First-principles data

CaLaGaSi (space group Amm2) by vdW-DF -> volume per atom 27 Å3/atom
Ca4N2ClI (space group P-6m2), -1% uniaxial strain along [11-20] by PBEsol -> volume per atom 20 Å3/atom